vdW-DF-cx gives a nanosheet of GaIn3TeSe3 a theoretical band gap E_g of 1.3 eV. vdW-DF-cx gives the neutral As self-interstitial in ZrFeAs2 [P4/nmm] (32 atoms/cell) a density of electronic states g(E) within roughly 0.4 eV on either side of the Fermi level of 0.595 states/eV per atom. DFT-PBEsol gives Y2IrSi [C2] a density of electronic states g(E) within roughly 0.4 eV on either side of the Fermi level of 0.718 states/eV per atom. r2SCAN+SOC gives a (11-20) slab of In2Au4MgCa [R-3m] (film 11.9 angstroms in thickness) a theoretical band gap E_g of 0.0 eV. PBEsol+DMFT gives a neutral Ca vacancy in CaYNi2As2 [P-3m1] (24-atom cell) a largest local d moment surviving at long times in the paramagnet of 0.135 Bohr magnetons and a maximum instantaneous local moment of a d shell of 0.976 Bohr magnetons. rVV10 gives Sb incorporated on the Te sublattice in SnTe2 [C2/m] (1 out of 16) (remark: doubtful) a substitutional energy of 0.2 eV. TASK gives a (100) slab of NbNaK2Se4 [I-42m] (film 8.0 angstroms in thickness) (remark: doubtful: the cells may differ in a second way, such as a distortion that only some of them made, so their differences needn't come from the stated change) a valence band maximum below the vacuum level of 6.1 eV. DFT-HSE06 gives a (010) slab of AlIn2BSb4 [Cm] (film 10.7 angstroms in thickness) a theoretical band gap E_g of 0.8 eV.